DFT results

[optB86b-vdW] tetragonal Pd2PtAu [P4/mmm]: volume = 15.6 Å³ per atom
[r2SCAN] tetragonal ordered Al0.5In0.5O [I4mm], +1% uniaxial deformation along [110]: lattice parameter a = 3.650 Å, length of lattice vector c = 9.065 Å, crystallographic density Dx = 4.779 g cm⁻³, mean nearest-neighbour (NN) spacing = 1.986 Å, minimum first-shell distance around Al = 1.905 Å, longest Al–X distance (X = first-shell neighbor) = 1.905 Å